Computed values

r2SCAN meta-GGA predicts that orthorhombic MoNb15 [Cmmm, orthorhombic] has a minimum Nb–Mo interatomic distance of 2.79 Å and a NN Nb–Nb separation of 2.82 Å.
r2SCAN meta-GGA predicts that triclinic RaSc2Se4O12 [P-1, triclinic] has an EFG tensor eigenvalue Vzz for Ra of -19.3 ×10²¹ V/m² and an asymmetry parameter of the electric field gradient at Ra of 0.81.